Computed values

1. OH-terminated amorphous InGaZnO4 (6.9 OH nm⁻²), C atom (bonded to 3 F and C; one of 2 alike) of intact adsorbed hexafluoroacetylacetone (enol), adsorbate coverage of 0.86 per nm²: PBEsol ΔSCF on r2SCAN+rVV10 geometries (remark: not checked against measurements; one small patch, and a learned potential made the glass; the surface is metastable, as it has a lower form; at best metastable, as a reacted form is lower; a bond of the surface opens) core-level C 1s binding-energy shift relative to C bonded to 3 F and C in gaseous Hhfac, a mean over 2 such atoms -1.72 eV
2. GaSb, Si_Sb-H_i pair, global-minimum configuration found for each charge state: r2SCAN meta-GGA (remark: not checked against measurements) minimum principal component of the elastic dipole tensor for q = 0 (positive = expansive) -1.8 eV, second-largest principal component of the elastic dipole tensor for charge state 0 (positive if the defect expands the lattice) -1.8 eV, largest principal value of the elastic dipole tensor in charge state 0 (positive for lattice expansion) 0.9 eV
3. clean Ir(111), surface Ir atom (bonded to 9 Ir, and to Cl and Mo of the adsorbate; 0.1 Å above the adsorbate-free surface's top heavy atom) beside the adsorbed product of the step MoCl5 → MoCl4* + Cl*, adsorbate coverage of 0.98 per nm²: r2SCAN ΔSCF on r2SCAN+rVV10 geometries (remark: its lab check passed, but had no case like this; the product may have lower forms) Ir 4f7/2 binding energy (referenced to the Fermi level, calibrated to one measured line) 60.49 eV, Ir 4f7/2 core-level shift with respect to the substrate line -0.32 eV, Ir 4f7/2 BE shift from the substrate line (initial-state part only) -0.35 eV, core-hole screening contribution to the Ir 4f7/2 BE shift relative to the substrate signal 0.03 eV
4. pristine (-111) facet of m-ZrO2, surface Zr atom (bonded to 7 O, and to S of the adsorbate; 1.5 Å below the adsorbate-free surface's top heavy atom) beside reacted MeSH (split into CH3S (on Zr) and H (on O)), adsorbate coverage of 0.75 per nm²: r2SCAN on r2SCAN+rVV10 geometries (remark: other products may be lower) Q_Bader of Zr (ground state) 2.64 e, net Bader charge of the core-ionized zirconium atom, core-hole charge included 2.65 e
5. otherwise H-covered AlN(0001), reaction B(C2H5)3(g) + NH2* → NH(B(C2H5)2)* + C2H6(g) (exchange with a surface group; the two bonds swap partners) at a surface Al atom, H on three top atoms in four, a neighbouring Al bears H, 1.00 nm² cell: r2SCAN+rVV10 (remark: the surface rearranged as it relaxed; charges from the smooth valence density) Bader atomic charge on the reacting N centre at the saddle point -1.83 e, Bader atomic charge on the reacting H centre at the saddle point 0.31 e, Bader atomic charge on the reacting B centre at the saddle point 1.99 e, Bader atomic charge on the reacting C centre at the saddle point -0.36 e
6. monoclinic HfO2 [P21/c], Ba on Hf's site next to N on O's site, charge -1, on the O site with 3 Hf at 2.04 to 2.14 Å: r2SCAN meta-GGA Bader partial charge q on one oxygen atom lying 3.2 Å from the defect center -1.33 e, Bader partial charge q on one oxygen atom lying 3.3 Å from the defect center -1.33 e, Bader partial charge q on one oxygen atom lying 3.4 Å from the defect center -1.36 e, Bader partial charge q on one hafnium atom lying 3.4 Å from the defect center 2.64 e, average Bader charge of 2 O atoms 4.0 Å from the defect center -1.34 e
7. GaF3(01-12) at its fivefold site, ligand transfer F* + GeCl4 → Cl* + GeFCl3, which hands Cl to a top Ga atom (originally bonded to 5 F), periodic surface cell, 2.01 nm² in area: r2SCAN+rVV10 (remark: the ligand ends on another atom) ΔZPE of reaction (separated reactants → separated products) 0.00 eV
8. beta-Si3N4, Tc_Si center, charge 0, spin 1/2, about Cs symmetry, nucleus: N with 2 Si at 1.70 to 1.71 Å and 1 Tc at 1.90 Å, 1.9 Å from the atom with the most spin, mean of 2 alike: HSE06 hybrid DFT ¹⁴N isotropic hyperfine coupling constant 0.57 MHz, ¹⁴N anisotropic hyperfine constant b (A∥ = a + 2b) 5.15 MHz, CQ(¹⁴N) -1.51 MHz, asymmetry parameter η 0.19, Voronoi spin population of the atom 0.091 electrons, s-orbital spin population in the atom's PAW sphere 0.001 electrons
9. α-quartz SiO2 [P3221], C_Si-Vac_O pair, N↑ − N↓ equivalent to 0 μB at q = 0 and 1 μB at q = -1, higher-lying local minimum at q = -1: DD-r2SCAN (remark: from an extrapolated curve; such values missed their lab check) reorganization energy in charge state -1, from the optimized geometry of charge state 0 2.19 eV, electron–phonon coupling strength (Huang–Rhys factor) in charge state -1, from the geometry of charge state 0 76
10. Ca-doped, O-deficient tetragonal HfO2 (P42/nmc) with Ca on 6.25% of cation sites and compensating vacancies on 3.12% of O sites, coherent with the (001) plane of the polar phase at -2% biaxial strain, in its own most stable orientation, one SQS supercell (Hf30Ca2O62): DFT (PBEsol) (remark: the same calculation in r2SCAN+rVV10 missed its lab check; the tetragonal cell is distorted, and is tetragonal only on average) film energy relative to the polar orthorhombic phase (Pca2_1) film -7.6 meV per formula unit
11. otherwise H-terminated Si(110), band of the umbrella of SiH3 bonded to Si (mixed with the umbrella of SiH3 bonded to Ge; one mode per cell) at the reacting site after the step Si2H6(g) → SiH3* + SiH3* (at two bonded surface atoms (bare Si and bare Ge)), computational cell 1.3 nm² in area: r2SCAN+rVV10 (remark: the product may have lower forms) harmonic vibrational frequency 876 cm^-1, harmonic wavenumber ν̃ of the deuterated analogue (D instead of H) 647 cm^-1
12. unpassivated (10-10) face of wurtzite ZnO, ordered monolayer of the amine C18H39N (R-NH2 → RNH2*, R = octadecyl), 2.98 molecules/nm², 1 per cell: rev-vdW-DF2 (remark: this kind of calculation missed its lab check; such changes were mostly too negative) surface-dipole contribution to the work function change on coating (vacuum-level step, no band bending) -2.04 eV
13. wurtzite GaN with Be on 8.33% of the cation sites and Ge on 8.33% of the cation sites, stress-free, one quasi-random Ga40Be4Ge4N48 cell, lowest unconstrained path found for polarization reversal in 48 formula units: r2SCAN+rVV10 VTS per cation 22.49 Å3, lattice parameter ratio c/a of the transition-state structure 1.650, theoretical VBM–CBM gap (at the transition state) 2.11 eV
14. wurtzite GaN with 12.5% Be and 12.5% Hf on the cation sublattice, cell relaxed to zero stress, single Ga36Be6Hf6N48 SQS, all units switched together via the layered hexagonal phase: HSE06 on r2SCAN+rVV10 geometries (remark: not checked against measurements) switching barrier Eb 324.1 meV per formula unit
15. hydroxylated α-Al2O3(0001) with a bridging OH density of 15.3 nm⁻², band of the O-H stretch of OH bonded to two Al (the higher in wavenumber of 2 such; 2 modes per cell) at the reacting site before the step O-H* + Ru(EtCp)2 → O-Ru(EtCp)* + EtCpH, computational cell 1.4 nm² in area: r2SCAN+rVV10 (remark: such values missed their lab check in r2SCAN+rVV10) ω_harm (intensity-weighted mean) 3865 cm^-1, anharmonic frequency (Morse estimate) 3678 cm^-1, harmonic wavenumber ν̃ of the deuterated analogue (D instead of H) 2813 cm^-1
16. O3 adsorbed on TiN(111) with F occupying all sites of the next N layer, coverage 1.08 per nm², reacted: split into O2 (on Ti) and O (on Ti), 1 O-O bond opened: vdW-DF2 (remark: not checked against measurements; an idealized termination; other products may be lower) reactive adsorption energy E_ads vs. gas-phase adsorbate (more negative = stronger binding) -6.82 eV